Computed values

| compound | space group | system | functional | remark | result |
|---|---|---|---|---|---|
| amorphous indium gallium zinc oxide with an atomic ratio of In:Ga:Zn = 2:1:1 | - | O atom (bonded to 1 In, 2 Ga and 1 Zn; 2.62 Å from the defect) at interstitial H (charge -1; as H on metal; nearest metals Ga at 1.6 Å, In at 2.6 Å, Ga at 2.7 Å, Zn at 2.7 Å and Ga at 2.8 Å) | r2SCAN meta-GGA | such values missed their lab check; a learned potential made the glass; usually not the lowest form at this charge | C_Q(¹⁷O) 2.05 MHz; electric field gradient asymmetry parameter 0.65 |
| transition state of the gas-phase protolysis Pt(CH3)CpF2 + HF → PtCpF3 + CH4 | - | reaction path with spin multiplicity 1 | ωB97X-D3(BJ) | - | d(Pt–C) of the breaking bond 2.63 angstrom; bond order (Mayer) of the Pt–C bond undergoing cleavage 0.28; d(H–F) of the breaking bond 1.68 angstrom; bond order (Mayer) of the H–F bond undergoing cleavage 0.10; interatomic distance R(Pt-F) of the incipient bond 2.82 angstrom; Mayer's bond order for the nascent platinum-fluorine bond 0.10 |
| amorphous indium gallium zinc oxide with an atomic ratio of In:Ga:Zn = 4:1:1 | - | 11 non-hydroxyl O atoms (those within 4 Å of the defect) at interstitial H (charge -1; as a hydroxyl; nearest metals Ga at 2.4 Å, In at 2.7 Å, In at 2.7 Å, In at 2.9 Å and In at 3.1 Å) | r2SCAN meta-GGA | not checked against measurements; a learned potential made the glass; metals trap two of the electrons, and in HSE06 such forms are almost never as stable as charge +1; includes a lasting rearrangement of the glass; without the cell's charged background, about 0.2 eV higher per unit of positive charge | average initial-state O 1s core-level binding energy shift relative to the same atoms in the defect-free structure 0.06 eV |
| Rh(acac)(cod) adsorbed on Rh(211) precovered with 11.2 H per nm² | - | 1.78 nm² cell, acac: acetylacetonate, cod: 1,5-cyclooctadiene | rev-vdW-DF2 | - | d_min(Rh_ads-Rh_surf) 2.64 angstrom; closest C(ads)–Rh(surf) contact 2.11 angstrom; closest O(ads)–Rh(surf) contact 2.07 angstrom; closest H(ads)–Rh(surf) contact 1.87 angstrom; maximum C-C bond length within the adsorbate 1.54 angstrom; Rh–O bond length in the adsorbate 2.23 angstrom |
| gas-phase dissociative electron attachment e⁻ + MnCp(C2Me2)(CO) → MnCp(C2Me2)⁻ + CO | - | C2Me2: 2-butyne | ωB97M-V//ωB97X-D3(BJ) | not checked against measurements; far from the other functionals; a ground state's spin is unsure | 0 K thermochemical threshold energy 0.18 eV |
| HfSiO4 (hafnium silicate) | I41/amd | Fe_{Hf}, spin-polarized, total moment 7 μB at charge state +1 and 6 μB at charge state 0, not the lowest-energy structure but a metastable one at charge state 0 | DD-r2SCAN | - | (+/0) charge transition level above the VBM 1.17 eV; (+/0) charge transition level below the CBM 7.42 eV |
| amorphous indium gallium zinc oxide with an atomic ratio of In:Ga:Zn = 1:4:1 | - | O atom (bonded to 3 Ga; 3.44 Å from the defect) at an O vacancy (charge 0; the missing O was bonded to 3 Ga; nearest metals Ga at 1.5 Å, Ga at 1.6 Å, Ga at 2.6 Å, Ga at 3.5 Å and Zn at 3.5 Å) | r2SCAN meta-GGA | such values missed their lab check; a learned potential made the glass | C_Q(¹⁷O) 5.26 MHz; electric field gradient asymmetry parameter 0.41 |
| amorphous Ga-Zn-O with Ga:Zn = 1:5 | - | Zn atom (bonded to 4 O; 2.57 Å from the defect) (the lower in coupling of 2 such) at interstitial H (charge +1; as a hydroxyl; nearest metals Zn at 2.3 Å, Zn at 2.3 Å, Zn at 2.5 Å, Zn at 2.6 Å and Zn at 2.6 Å) | HSE06 on r2SCAN geometries | such values missed their lab check; a learned potential made the glass | ⁶⁷Zn C_Q 26.4 MHz |
| BeSe | F-43m | in tension along [100], other stresses relaxed | DFT (PBEsol) | - | σ_true at 15% tensile strain 16.0 GPa; σ_true at 17.5% tensile strain 18.5 GPa; σ_true at 20% tensile strain 20.9 GPa; σ_true at 22.5% tensile strain 23.1 GPa; σ_true at 25% tensile strain 25.2 GPa; σ_true at 27.5% tensile strain 27.1 GPa |
| fluorinated monoclinic HfO2(001), with 7.6 bridging F per nm² | - | Cl atom (in Cl3Si; bonded to Si, and to Hf of the surface) of reacted SiCl4 (split into Cl3Si (on Hf and O) and Cl (on Hf)), coverage 0.95 per nm² | r2SCAN+rVV10 | one of several forms of this termination; the surface is metastable, as it has a lower form; other products may be lower | interatomic distance between bonded Cl and Si atoms 2.09 angstrom; length of the Cl-Hf bond to the substrate 2.81 angstrom; z − z(top heavy atom of the adsorbate-free surface) 1.4 angstrom |
| reaction Co(tmeda)Cl2* → CoCl2* + tmeda* on Si-terminated CoSi2(111) precovered with 8.1 Cl per nm² | - | 1.49 nm² cell, tmeda: tetramethylethylenediamine | optB88-vdW//rev-vdW-DF2 | the same calculation in rev-vdW-DF2 missed its lab check on clean surfaces' barriers; the surface itself rearranges; the clean surface was searched harder than the layer; only an estimate, as no saddle converged; it binds differently on the clean surface | transition-state destabilisation relative to the clean surface, both energies referenced to the gas (positive = less stable) 2.87 eV |
| Ta (tantalum) | Im-3m | silver atoms randomly occupying tantalum lattice sites, concentration of 6.0 per 100 host sites, no thermal vibrations, isotropic average | PBEsol + Kubo-Greenwood | - | ρ_res 28.0 micro-ohm cm; concentration-normalised residual resistivity of the defects 4.7 μΩ cm per % of sites |
| OH-terminated anatase TiO2(001) with 4.7 terminal OH groups per nm² | - | reaction O-Ti(NMe2)3* + OH → O-Ti(NMe2)2(OH)* + NMe2 (ligand's substitution by a radical; following O-H* + Ti(NMe2)4 → O-Ti(NMe2)3* + HNMe2; the grafted Ti is bonded to one O of the surface), surface cell area 1.28 nm² | r2SCAN+rVV10 | not checked against measurements; the starting surface has a lower form | net reaction energy including product desorption, from separated reactants to separated products -1.65 eV |
| amorphous In-Zn oxide (In:Zn = 5:1) | - | Zn atom (bonded to 4 O at 1.97 to 2.08 Å), defect-free, quenched sample 4 | HSE06 on r2SCAN geometries | such values missed their lab check; a learned potential made the glass | ⁶⁷Zn C_Q -18.7 MHz |
| gaseous Ni(C2Me2)(CO)3 | - | name: (2-butyne)tricarbonylnickel | G0W0@ωB97X-D3(BJ)//ωB97X-D3(BJ) | not checked against measurements | binding energy of occupied level 19, counted from the highest, with levels of like energy grouped 25.4 eV; binding energy of occupied level 20, counted from the highest, with levels of like energy grouped 34.6 eV |
| bixbyite indium oxide | Ia-3 | Cd_{In}, 6-fold O-coordinated In site, mean distance 2.19 Å, total magnetic moment 1 μB for q = 0 and 0 μB for q = -1 | DD-r2SCAN | - | total mass-weighted distortion ΔQ (0/-1) 1.55 amu^½ Å; largest shift in atomic position between the relaxed 0 and -1 charge states 0.10 angstrom |